Simulation summary

formula, symmetry, case, method, calculated bandgap [eV], observed
rhombohedral NiSnF6, "R-3, No. 148", -1% strain applied along the [0001] axis, DD-r²SCANH, 8.53, -
monoclinic Ac2NSeI, "C2/m, No. 12", -, HSE, 1.90, -
rhombohedral Ba2CN2O, "R-3m, No. 166", -, HSE, 4.17, -
LiBaInSb2, I-4m2, -, HSE, 0.49, -
monoclinic Cu3Si2, "C2/m, No. 12", -, HSE, 0.00, -
B5PAsSb3, R3m, +1.5% biaxial strain in the (10-10) plane, MS-B86bl, 0.50, -
orthorhombic Sc2Mn2Ni3Ru, "Fmmm, No. 69", -, HSE, 0.00, -
tetragonal TiCu3In4, "P4/mmm, No. 123", -, HSE, 0.00, -
cubic Sc2ZnIn, "Fm-3m, No. 225", -, HSEsol, 0.00, -
trigonal LaScNi2Sn2, "P-3m1, No. 164", -, HISS, 0.00, -
tetragonal MgHg2Zn2Se5, "I-4m2, No. 119", -, HSEsol, 1.32, -
tetragonal WPt3Cu2, "P4/mmm, No. 123", -, GGA-PBEsol, 0.00, -
rhombohedral ZnRhF6, "R-3, No. 148", -, HISS, 3.49, -
cubic Cs2TeI6, "Fm-3m, No. 225", -, r²SCAN, 1.59, band gap 1.5 eV (indirect)
monoclinic V2NbC2, "C2/c, No. 15", -, HSE, 0.00, -
orthorhombic Zn2GaNO2, "Cmc21, No. 36", -, sX-LDA, 2.50, -
cubic Ag3SO4F, "P-43m, No. 215", at 4 GPa, HSE, 2.59, -
orthorhombic HgMg3S2Se2, "Pmm2, No. 25", -, HSE, 2.31, -
tetragonal Ti2NiPt, "P4mm, No. 99", -, HSE, 0.00, -
cubic InP, "F-43m, No. 216", sheared by +2.4% between the [110] and [001] axes, DD-RSH-CAM, 1.27, "unstrained InP (sphalerite, F-43m): band gap 1.35 eV (at Γ)"
trigonal ZrTiRuN3, "P312, No. 149", -, r²SCAN, 0.00, -
monoclinic In2AlGaSe4, "Cm, No. 8", -, r²SCANh, 1.43, -
rhombohedral Ta2CAs, "R3m, No. 160", -, rVV10, 0.00, -
tetragonal NbTiSi, "I4/mmm, No. 139", lattice parameters set to ZrTiSi values, HSE, 0.00, -